Calculated properties

amorphous-phase InGaZnO4, O atom (bonded to 2 In and 2 Zn; 3.69 Å from the defect) at an O vacancy (charge +2; the missing O was bonded to 2 In, 1 Ga and 1 Zn; nearest metals Zn at 2.5 Å, In at 2.5 Å, Ga at 2.7 Å, In at 2.8 Å and Zn at 3.1 Å) | r2SCAN (remark: not checked against measurements; a learned potential made the glass; without the cell's charged background, about 0.2 eV higher per unit of positive charge; with the core hole its sign may differ) | initial-state ΔBE(O 1s) vs. the O mean in the defect-free film 0.08 eV | initial-state O 1s core-level shift (CLS) from the same atom's binding energy in the pristine structure 0.32 eV